crystal, case, method, remark, result
methylated amorphous SiO2 with 2.8 × 10¹⁴ Si-CH3/cm² and 1.4 × 10¹⁴ OH/cm² (SiOCH model), "reaction CF3COOH → C2HO2F3(CH3)* (in which the surface's Si-C bond parts, with what it took from the surface in brackets), 1.45 nm² cell", optB88-vdW//r2SCAN+rVV10, r2SCAN+rVV10 missed its lab check on barriers; one patch of a glass that a learned potential made; the slab may have a lower form, activation barrier relative to the adsorbed state 2.78 eV; apparent barrier (transition state vs. separated reactants) 1.90 eV
otherwise H-covered Si(001)-2×1, "reaction AsH2* + H* → AsH* + H2(g) (elimination from an adsorbed fragment; the group's H leaves with the other site's H) at neighbouring atoms of two dimers in one row (Si-AsH2 and Si-H), 2.36 nm² cell", r2SCAN+rVV10, not checked against measurements; a spin crossing wasn't calculated; its electronic state is in doubt; the saddle may be that of another motion, "activation energy E_a 2.07 eV; overall barrier height, largest energy difference between any state and a later, higher one, counting desorption 2.07 eV"